According to WC, Pt2NiCo in P-1 (remark: doubtful: it includes the strain energy of another functional's geometry) has an energy relative to the composition-weighted average of NiPt and CoPt in their C2/m forms of -2.694 meV/atom.
According to HSE06 hybrid DFT, Pt4NiCo3 in P1 (remark: doubtful: it includes the strain energy of another functional's geometry) has an energy relative to the composition-weighted average of NiPt and CoPt in their C2/m forms of -16.70 meV/atom.